Calculated properties

[HSE06] cadmium beryllium selenide (CdBe2Se3) in Fdd2, antisite Cd on the Se sublattice (Cd_{Se}), site 16b at 0.03 0.42 0.62: transition level ε(−/2−) measured from the VBM = 3.30 eV, transition level ε(−/2−) measured down from the CBM = 0.04 eV
[RPA+ on r2SCAN's orbitals] InGaAs2, Ru migration by the interstitial mechanism, ordered zinc-blende, charge +1, unpaired electrons: 1 (remark: The search reached its limit of time before it had tried every likely hop, so a lower path is likelier than usual; r2SCAN's gap at that k-point is only 0.45 eV in one structure, and the RPA is unsure at small gaps): migration energy within the (0 0 1) plane = 0.60 eV
[r2SCAN+U] La2NiScO6 in P21/c, (010) surface, ending in O over O and La2NiScO2: surface energy per unit area = 1.3 J/m²
[r²SCAN] silver zinc indium sulfide (AgZn3InS5) in P1: mean atomic volume = 21 Å^3/atom
[r2SCAN+rVV10] copper zinc gallium telluride (CuZn2GaTe4) in I-42m, (101) face, terminated by half a layer of Cu over Te: surface energy per unit area = 0.6 J/m²
[DD-RSH-CAM] β-Zn2P2O7 in C2/m, C on O's site, site 2c at 0 0 0.5: transition level ε(2+/+) measured from the VBM = 2.43 eV, transition level ε(2+/+) measured down from the CBM = 5.82 eV, transition level ε(−/2−) measured from the VBM = 4.94 eV, transition level ε(−/2−) measured down from the CBM = 3.31 eV
[HSE06] C16H10AgClN2O4(10-2) in Pc, terminated by H over H and C, from the bulk band edges: ionization energy = 6.2 eV
[r2SCAN with HSE06 band edges] Ag2PSe3 (silver hexaselenohypodiphosphate) in P2_12_12_1, S at the Se position (S_{Se}), site 4a at 0.24 0.2 0.79 (remark: further charges may be stable): ZPL for capture of a valence-band hole (initial charge state -2) = 1.69 eV, relaxation energy for hole capture in charge state -2 = 1.03 eV, mean phonon energy E_ph for capture of a hole by the -2 charge state = 7 meV, lower bound on the Huang–Rhys factor S for hole capture in charge state -2 = 145.1, crossing-point barrier for nonradiative multiphonon hole capture by the center in charge state -2 = 0.10 eV, PL peak position for radiative hole capture by the -2 charge state = 0.66 eV
[r2SCAN+rVV10] C9H9ClCuN5 in P-1, (111) surface, ending in H over CHCl: displacement of surface hydrogen atoms away from the middle of the slab = 0.19 angstrom
[r²SCAN] Zr5Sn3 intermetallic in P6_3/mcm, (10-11) face, terminated by Sn over Zr: WF = 3.7 eV
[r²SCAN] titanium selenide (Ti5Se4) in I4/m, neutral vacancy on the Se sublattice (V_{Se}), Se-rich: E_f (unrelaxed) = 4.36 eV, Δμ_tot = 0.1 Bohr magnetons
[r²SCAN] Cd3SiO5 (cadmium oxyorthosilicate) in P4/nmm, (101) face, terminated by half a layer of Cd over 2 O, from the bulk band edges: E_vac − E_CBM = 4.7 eV